First-principles data

Formula, Space group, Case, Method, Charge-state transition level (+1/0) referenced to the VBM [eV], Charge-state transition level (+1/0) under the CBM [eV], Charge-state transition level (0/−1) referenced to the VBM [eV], Charge-state transition level (0/−1) under the CBM [eV]
Li4Ca(BO3)2, Pnnm, "N on O's site, site 4g at 0.25 0.86 0", r²SCAN with HSE06 band edges, 0.78, 5.90, 3.22, 3.46